First-principles data

PBEsol gives monoclinic ordered TiSi0.5Ge0.5 (space group C2/m, #12) a unit cell dimension a of 4.367 angstrom, a lattice parameter b of 3.639 angstrom, a cell parameter along the c axis of 7.520 angstrom, a calculated density of 5.480 g/cm3, an average nearest-neighbor distance of 2.593 angstrom and a conventional unit-cell parameter β of 94.89 degrees.
rSCAN gives Mn substituting for Sc in BaSc4Si3 (space group P4/mmm) (25% Mn) a mean density of states in a window of roughly ±0.4 eV centred on EF of 0.543 states/eV per atom, a spin polarization near the Fermi level of -11.59 %, a M_tot per cell of 3.286 μB and a largest local spin magnetic moment μ_spin of 4.166 μB.